PBE run on intermetallic Zr2Ir (space group No. 139), (001) face finished: E_vac − E_F = 4.03 eV
PBE run on intermetallic ThNi (space group No. 11), (001) face, no spin finished: E_vac − E_F = 2.98 eV
r2SCAN run on RhPtGe (space group Pnma), (212) surface finished: E_vac − E_F = 4.94 eV
r2SCAN run on CsYNi4As4 (space group P4/mmm), (001) surface, no spin finished: E_vac − E_F = 0.86 eV